crystal  symmetry  system  measured  method  remark  result
Ruddlesden–Popper KLaTiO4  -  (001) biaxial strain, ε = -0.8%  -  r2SCAN  -  hole mass (harmonic mean over directions) 4.418 m_e; energy relative to the unstrained cell 1.094 meV/atom; mean in-plane stress, positive in tension -1.404 GPa
Mg2VO4  Fd-3m, No. 227  in the ferromagnetic phase  -  PBEsol  -  volume 10 Å³ per atom
K4PbCSe  R3m, No. 160  -  -  PBE+D3  doubtful  hole mass (harmonic mean over directions) 2.583 m_e
ordered PbZr0.5Hf0.5O3  P4mm, No. 99  -  -  PBEsol  without LO-TO splitting  highest zone-center phonon 744 cm⁻¹
KLaTe2  R-3m, No. 166  uniaxially strained by +1% along [1-100]  -  PBE  -  energy relative to the unstrained cell 0.445 meV/atom; uniaxial stress, positive in tension 0.372 GPa
GaAl2As3  P3m1, No. 156  (11-20) biaxial strain, ε = -2%  -  r2SCAN  -  lattice constant a 3.965 Å; lattice constant c 19.25 Å; density 4.345 g/cm³; mean distance to the nearest neighbour 2.423 Å; shortest distance from Ga to its first shell of neighbours 2.424 Å; longest distance from Ga to its first shell of neighbours 2.449 Å
HfGeSiN4  Pm, No. 6  -  -  HSE06@PBE  -  calculated band gap 3.3 eV
CaF2  Fm-3m, No. 225  -  -  PW91  -  hole mass (harmonic mean over directions) 2.038 m_e
TaNbO5  Pmc21  +3% biaxial strain in the (010) plane  -  SevenNet-0 (machine-learned potential)  doubtful: it relaxed to a cell whose proportions differ from the given one's by over 8%  volume 20 Å³ per atom
Zr3TiO6Se2  Pm  at 6 GPa  -  r2SCAN  -  longest distance from Ti to its first shell of neighbours 2.081 Å; change in volume -5.532 %
3R-CuInO2  -  [0001] axis strained by -3%, remaining dimensions unchanged  -  r2SCAN  -  calculated band gap 0.9 eV
Pb2FeBiO6  Fm-3m  at 4 GPa  -  r2SCAN+rVV10  doubtful  volume 13 Å³ per atom
Mo2C  Pbcn, No. 60  ε_biax = +3% in the (001) plane, all other strains zero  unstrained Mo2C (alpha-Mo2C, orthorhombic, Pbcn): band gap = 0 eV (a metal, no gap)  PBEsol  -  calculated band gap 0.0 eV
Co5Pd  P-3m1, No. 164  uniaxially strained by -1.6% along [1-100]  -  MACE-MPA-0 (machine-learned potential)  -  volume 12 Å³ per atom
MnFeCo6  P4/mmm, No. 123  -  -  PBE  -  formation energy 0.1 eV per atom
FePtNi  I4mm, No. 107  -  -  PBE  -  density 13.17 g/cm³; mean distance to the nearest neighbour 2.495 Å; lattice constant a 3.005 Å; lattice constant c 8.648 Å; mean distance from the Pt site to its 14 nearest neighbours 2.763 Å